Compound & Space group & System & Theory & Result & experiment \\
\hline
MgAgF$_4$ & No. 140 & - & r²SCAN & mean atomic volume 11.6 Å^3/atom & - \\
C54 titanium digermanide & No. 70 & under biaxial strain of +1% in the (100) plane & r2SCAN+D3(BJ)-ATM & computed bandgap energy 0.00 eV & unstrained TiGe2 (Fddd): band gap = 0 eV (metallic, no gap) \\
Cd2HgZnTe4 & Pm & - & HISS & computed bandgap energy 1.53 eV & - \\
Sc$_3$TiIr$_4$ & No. 123 & - & WC & DOS near E$_F$ (about ±0.2 eV) 0.441 states/eV per atom & - \\
KHfO$_3$ & No. 12 & - & MACE-MPA-0 (machine-learned potential) & Hill shear modulus 42.68 GPa; Hill-averaged Young's modulus 111.5 GPa; Poisson's ratio (Voigt–Reuss–Hill average) 0.306; longitudinal sound speed in the polycrystalline material 5.039 km/s; S-wave velocity of the polycrystalline material 2.663 km/s; θ$_D$^el 362.1 K & - \\
ScTiMn$_4$ & No. 216 & - & WC & net spin moment 0.19 Bohr magnetons per atom & - \\
TlScTe$_2$ & No. 160 & - & HSE06 & mean atomic volume 32.0 Å^3/atom & - \\
Ta$_2$AlCo$_5$ & No. 21 & - & PET-OMat-S (machine-learned potential) & mean atomic volume 12.6 Å^3/atom & - \\